Computed values

Formula  System  Functional  Remark  Result
bare a-InGaZnO$_4$  surface Zn atom (bonded to 3 O, and to N of the adsorbate; 1.6 Å below the adsorbate-free surface's top heavy atom; one of 2 alike) beside intact adsorbed N2H4, adsorbed at an areal density of 0.86/nm²  r²SCAN on r²SCAN+rVV10 geometries  one small patch, and a learned potential made the glass  ground-state Bader charge of Zn 1.27 e; q$_{Bader}$(Zn) with the core hole (hole charge included) 1.87 e; spread of the Zn 2p3/2 initial-state shifts across like atoms (highest minus lowest) 0.19 eV
reaction [TeOF$_4$(OH)]⁻(aq) ⇌ [TeO$_2$F$_4$]²⁻(aq) + H⁺(aq)  -  ωB97M-V/SMD//B3LYP-D4 with 12 explicit outer waters plus a DLPNO-CCSD(T) correction found without them  the same calculation in ωB97M-V/SMD missed its lab check; the method's mean absolute error on like measurements is 1.9 log units  acidity constant pK_a at 25 °C 5.7